DFT results

Q: What does PET-OMAD-S (machine-learned potential) give for antiperovskite Ca3NSb (remark: without LO-TO splitting)?
A: The top zone-centre optical mode is 325 cm^-1.